Calculated properties

We ran PBEsol on TaWRu (space group Amm2) (remark: without LO-TO splitting) and found that its highest optical phonon frequency at Γ is 224 cm^-1.